First-principles data

Crystal & Space group & System & Theory & Result & experiment \\
\hline
triclinic C$_{12}$H$_{15}$ClN$_2$O$_2$S & P$\bar{1}$, #2 & - & r2SCAN+rVV10 shifted to the HSE06 gap & n(0) 1.76; electronic dielectric constant 3.09; refractive index at 589 nm 1.80; long-wavelength birefringence 0.173; birefringence value (Δn) at λ = 589 nm 0.194; V-number 29 & - \\
tetragonal intermetallic Gd$_2$RuPt & P4/mmm, #123 & - & r²SCAN & imaginary part of the interband dielectric function at 3 eV 13; imaginary part of the interband dielectric function at 5 eV 8.3 & - \\
orthorhombic URe$_2$ & - & - & r²SCAN & average QTAIM charge of U 1.18 e; average QTAIM charge of Re -0.59 e & - \\
tetragonal Ba$_2$Au$_4$Ge$_3$As & P$\bar{4}$m2, #115 & - & r²SCAN & E$_f$ -0.5 eV atom⁻¹ & - \\
orthorhombic rubidium copper chloride (Rb$_3$Cu$_2$Cl$_7$) & Ccce, #68 & - & r2SCAN+rVV10 & hole effective mass along [100] 0.70 m₀; c-axis hole effective mass 0.70 m₀ & - \\
triclinic C$_9$H$_6$N$_6$ & P$\bar{1}$, #2 & - & r²SCAN & r²SCAN energy gap without spin-orbit interaction 3.56 eV & - \\
CaCo2As2 & I4/mmm & - & r²SCAN & imaginary part of the interband dielectric function at 0.5 eV 26; imaginary part of the interband dielectric function at 0.75 eV 19; imaginary part of the interband dielectric function at 1 eV 18; imaginary part of the interband dielectric function at 1.25 eV 19; imaginary part of the interband dielectric function at 1.5 eV 16; imaginary part of the interband dielectric function at 2 eV 15 & - \\
orthorhombic intermetallic YScZn$_{10}$ & Pmmm, #47 & - & r²SCAN & yttrium 4d density of states at the Fermi energy per eV per yttrium atom 0.79; scandium 3d density of states at the Fermi energy per eV per scandium atom 1.02; zinc 3d density of states at the Fermi energy per eV per zinc atom 0.007 & - \\
LiLaCd2O4 & Cmcm & - & r²SCAN & c-axis hole effective mass 1.1 m₀; hole effective mass along [100] 2.4 m₀; hole effective mass along the b axis 18 m₀ & - \\
triclinic C$_8$H$_3$ClO$_3$ & P$\bar{1}$, #2 & - & r2SCAN+rVV10 & average QTAIM charge of C 0.42 e; average QTAIM charge of H 0.12 e; average QTAIM charge of O -1.17 e; average QTAIM charge of Cl -0.21 e & - \\
cubic potassium (K) & Im$\bar{3}$m, #229 & - & r²SCAN & elastic constant C$_{11}$ 4.0 GPa; elastic constant C$_{12}$ 3.2 GPa; elastic constant C$_{44}$ 2.6 GPa & C11 = 3.7 GPa (300 K), C12 = 3.15 GPa (bcc, single crystal, 295 K, adiabatic), C44 = 1.88 GPa (cubic, single crystal, 295 K) \\
Co2NiPtAl4 & R-3m & - & r²SCAN & cobalt 3d density of states at the Fermi energy per eV per cobalt atom 0.25; nickel 3d density of states at the Fermi energy per eV per nickel atom 0.13; platinum 5d density of states at the Fermi energy per eV per platinum atom 0.13; aluminum 3p density of states at the Fermi energy per eV per aluminum atom 0.15 & - \\
monoclinic intermetallic BaAu$_2$Bi$_2$ & P2$_1$/m, #11 & - & r2SCAN+rVV10 & calculated bandgap 0.0 eV & - \\
K2TlCrCl8 & P2/m & - & HSE & largest unsigned sphere-projected magnetic moment among chromium sites 2.74 Bohr magnetons & - \\
cubic sodium cerium rhodium hydride (NaCeRhH$_6$) & F$\bar{4}$3m, #216 & - & r²SCAN & E$_f$ -0.5 eV atom⁻¹ & - \\
orthorhombic tantalum niobium boride (TaNbB$_2$) & Amm2, #38 & - & r²SCAN & average QTAIM charge of Ta 1.14 e; average QTAIM charge of Nb 1.09 e; average QTAIM charge of B -1.11 e & - \\
triclinic GeSi$_{15}$ & P$\bar{1}$, #2 & - & r²SCAN & hull distance 2 meV atom⁻¹; cohesion energy 4.62 eV atom⁻¹; mass density 2.52 g/cc & - \\
WCoP & Pnma & - & r²SCAN & V$_{zz}$(P) -2.51 ×10²¹ V/m²; P-site field-gradient asymmetry parameter 0.93 & - \\
RaAcAgS3 & C2/m & - & HSE & calculated E$_g$ (direct) 2.23 eV; calculated band gap in the presence of spin-orbit coupling 2.21 eV; calculated E$_g$^dir (with SOC) 2.21 eV & - \\
monoclinic silicon disulfide (SiS$_2$) & P2$_1$/c, #14 & - & r2SCAN+rVV10 & elastic constant C$_{11}$ 22.7 GPa; elastic constant C$_{12}$ 11.6 GPa; elastic constant C$_{13}$ 5.1 GPa; elastic constant C$_{22}$ 27.7 GPa; elastic constant C$_{23}$ 15.5 GPa; elastic constant C$_{33}$ 74.6 GPa & - \\
Y2Au3Al4Si2 & Cmmm & - & r²SCAN & DOS(E$_F$) 0.29 per eV per atom & - \\
V4MoSb4 & I4/m & 121Sb Mössbauer spectrum & r²SCAN & Sb Mössbauer shift δ (w.r.t. InSb) 0.20 mm/s; Mössbauer quadrupole coupling of antimony 6.72 mm/s; V$_{zz}$(Sb) -15.3 ×10²¹ V/m²; Sb-site field-gradient asymmetry parameter 0.25 & - \\
Sc2Ni6P5 & I4/mmm & - & r²SCAN & bulk modulus B$_0$ 176 GPa & - \\
CsHgCdF6 & C2/m & - & r²SCAN & average Bader volume of Cs 38.1 Å3; average Bader volume of Hg 16.6 Å3; average Bader volume of Cd 14.7 Å3; average Bader volume of F 15.8 Å3 & - \\